{"compound": "a-InGaZnO₄:O_i", "system": "at a site where it rests at charge 0 as a peroxide ion, with O bonded to In at 2.22 Å, and O bonded to Ga at 1.92 Å, Ga at 2.08 Å, In at 2.39 Å", "method": "HSE06 (relaxed in HSE06)", "remark": "a learned potential made the glass; not checked against measurements, and a related check on crystals missed; one site in one model; includes a lasting rearrangement of the glass", "E_CBM - E(0/-1) [eV]": 1.10, "E_CBM - E(-1/-2) [eV]": 1.35, "E(0/-2) - E_VBM [eV]": 1.51, "E(0/-1) - E_VBM [eV]": 1.63, "E(-1/-2) - E_VBM [eV]": 1.38}